{"compound": "Hf3S5Se", "space_group": "P3m1", "system": "P substituting for S (site 5 of 5), 1 in 20", "method": "PBE+D3(BJ)", "substitution energy [eV]": 2.75}